Computed values

## cluster of 3 tin atoms on an octahedrally coordinated (1T) SnS2 monolayer, lowest-energy 3D or upright configuration
r²SCAN+rVV10 results
shortest Sn-Sn internuclear distance in the cluster: 2.75 angstrom
shortest distance to a surface S atom: 2.66 angstrom
Bader charge transfer from the cluster to the support (positive when the cluster loses electrons): 0.91 e
net Hirshfeld spin moment of the cluster: 0.0 Bohr magnetons
E_adh (vs. isolated cluster at its as-adsorbed geometry, positive if bound): 1.52 eV

## a 2-atom Sn cluster on monolayer WS2, lowest flat-lying form
r²SCAN+rVV10 results
shortest Sn-Sn internuclear distance in the cluster: 2.81 angstrom
shortest distance to a surface S atom: 2.60 angstrom
Bader charge transfer from the cluster to the support (positive when the cluster loses electrons): 0.39 e
net Hirshfeld spin moment of the cluster: 0.0 Bohr magnetons
E_adh (vs. isolated cluster at its as-adsorbed geometry, positive if bound): 1.11 eV